When a PKA on the Al sublattice of aluminium nitride (AlN) (P6_3mc) (wurtzite, PKA bonded to 4 N, 192-atom supercell at 0 K, recoil along [-0.52 1 -0.48 0.13], 41° from the nearest bond direction, impact parameter 0.4 Å to the Al atom 3.1 Å ahead, single trajectory at 61.6 eV recoil energy) is calculated with r2SCAN meta-GGA (remark: not checked against measurements), the E_stored (relaxed defect configuration) is 11.65 eV. When the dissociation of adsorbed HCHO into HCO* and H* on Rh(111) bearing 1.3 hexafluoroacetylacetonate per nm² (1.57 nm² cell, hfac: hexafluoroacetylacetonate) is calculated with rev-vdW-DF2 (remark: this method missed its lab check on clean surfaces' barriers; any barrier to entering the layer is left out), the ETS relative to the gas-phase reactant is -1.07 eV. When a Cu_{Y} center in cubic yttrium sesquioxide (Y site surrounded by 6 O atoms averaging 2.28 Å away, m_tot(q = +2) = 2 μB, m_tot(q = +1) = 1 μB) is calculated with r2SCAN meta-GGA (remark: the same atoms are lower as another defect; the spin is unsure; one charge would lose its carrier to a band), the mass-weighted lattice relaxation ΔQ between the +2 and +1 charge states is 2.05 amu^½ Å and the peak atomic displacement for the +2/+1 charge-state pair is 0.15 Å. When gaseous Gd(C13H28N3)(C5H5)2 (C13H28N3 has SMILES CC(C)N=C([N-]C(C)C)N(C(C)C)C(C)C) (of the crystal in space group P21/c, Z = 4 (primitive cell), hypothetical packing adopted from the Y analogue) is calculated with rev-vdW-DF2, the dipole moment is 2.89 D, the mean r(Gd–N) is 2.365 Å and the mean r(Gd–C) is 2.688 Å. When an ordered monolayer of the thiol C12H23F3S (R-SH → RS* + ½ H2, R = 12,12,12-trifluorododecyl) on bare NiAl(110) (2.89 molecules per nm², 1 per cell) is calculated with rev-vdW-DF2 (remark: this kind of calculation missed its lab check; such changes were mostly too negative), the work function shift ΔΦ on coating is -0.20 eV. When an In atom (bonded to 5 O at 2.07 to 2.28 Å) in amorphous In-Ga oxide (In:Ga = 1:1) (defect-free, quenched sample 8) is calculated with HSE06 on r2SCAN geometries (remark: such values missed their lab check, which had only other elements; a learned potential made the glass), the QCC C_Q for In-115 is 349 MHz. When substitutional Au on the Ag site at the 1/2⟨110⟩ edge dislocation in metallic silver (Ag) (Fm-3m) (slip vector 1/2⟨110⟩ on (111), line sense along ⟨112⟩, one defect per 9.9 Å of dislocation length) is calculated with DFT (PBEsol), the dNN(Au) in the bulk is 2.87 Å and the q_Löwdin(Au), bulk is 0.09 e. When a Ga atom (bonded to 5 O; 3.67 Å from the defect) at an O vacancy holding two H (charge +2; as one H on metal and a hydroxyl; the missing O was bonded to 3 Ga; nearest metals Ga at 1.9 Å, Ga at 2.3 Å, Ga at 2.5 Å, Ga at 2.7 Å and Ga at 2.9 Å) in Ga2O3 in the amorphous phase is calculated with r2SCAN meta-GGA (remark: not checked against measurements; a learned potential made the glass; without the cell's charged background, about 0.2 eV higher per unit of positive charge; with the core hole its sign may differ), the initial-state ΔBE(Ga 1s) vs. the Ga mean in the defect-free film is -0.07 eV and the initial-state Ga 1s core-level binding energy shift relative to the same atom in the defect-free structure is -0.11 eV. When indium vacancy near the Al2O3/In0.5Ga0.5As(110) interface (7.0 Å from interface 2 on the In0.5Ga0.5As side, lower In0.5Ga0.5As (110) abutting Al2O3, 4×As coordination) is calculated with r2SCAN meta-GGA (remark: one site in one model; the defect moves or rebonds away from this site; the same calculation in HSE06 missed its lab check), the U_eff (q = +2) is -0.58 eV, the U_eff (q = +1) is 0.92 eV and the U_eff (q = 0) is -0.42 eV. When the reaction AlH3(N(CH3)3)* → AlH2(N(CH3)3)* + H* on a molybdenum (110) surface precovered with 10.7 F nm⁻² (surface cell area 1.12 nm²) is calculated with optB88-vdW//rev-vdW-DF2 (remark: the same calculation in rev-vdW-DF2 missed its lab check on clean surfaces' barriers; the layer rearranges into a higher form than its reference, and a lower one may exist; an adsorbed state may be short-lived; it may split as it lands; the layer has a lower arrangement that the search missed), the activation energy from the adsorbed reactant is 0.13 eV. When the reaction IrCl(CO)3* → IrCl(CO)2* + CO* on Ir(111) precovered with 7.8 O per nm² (1.03 nm² cell) is calculated with r2SCAN+rVV10//rev-vdW-DF2 (remark: the same calculation in rev-vdW-DF2 missed its lab check on clean surfaces' barriers; the layer rearranges into a higher form than its reference, and a lower one may exist), the activation energy from the adsorbed reactant is 0.37 eV, the ETS relative to the gas-phase reactant is -2.15 eV and the ETS(covered) − ETS(clean), both relative to the gas phase is 1.78 eV. We ran HSE06 on r2SCAN geometries on a Zn atom (bonded to 4 O; 2.97 Å from the defect) at interstitial H (charge -1; as a hydroxyl; nearest metals Ga at 2.3 Å, Ga at 2.5 Å, Ga at 2.5 Å, Zn at 3.0 Å and Zn at 3.5 Å) in amorphous Ga-Zn oxide (Ga:Zn = 1:2) (remark: such values missed their lab check; a learned potential made the glass; metals trap two of the electrons, and in HSE06 such forms are almost never as stable as charge +1) and found that its ⁶⁷Zn quadrupolar coupling constant C_Q is -14.3 MHz.